{"formula": "initially bare Ir(100), after adsorbing 10.2 O per nm²", "case": "1.18 nm² cell", "xc": "rev-vdW-DF2//r2SCAN+rVV10", "remark": "a rebuilt layer, which a real surface needn't reach; r2SCAN+rVV10 missed its lab check on level shifts", "work function [eV]": 6.57, "change in work function from the unmodified surface [eV]": 0.77}
{"formula": "Nb(110) surface carrying 1.1 adsorbed oxygen atoms per nm², with no termination before adsorption", "case": "in-plane supercell area: 0.92 nm2", "xc": "rev-vdW-DF2//r2SCAN+rVV10", "remark": "r2SCAN+rVV10 missed its lab check on level shifts", "work function [eV]": 4.67, "change in work function from the unmodified surface [eV]": -0.05}